Calculated properties

SevenNet-0+D3(BJ) (machine-learned potential) run on magnesium iridium indium oxide Mg₂IrInO₆ (R3), neutral magnesium vacancy (site 2 of 2), 40-atom simulation cell, with respect to the elemental phases (remark: not the ground state) finished: formation energy = 6.16 eV
MACE-MPA-0 (machine-learned potential) run on B2AsP (P-4m2), neutral As vacancy, 32-atom cell, from the pure elements finished: formation energy = 3.16 eV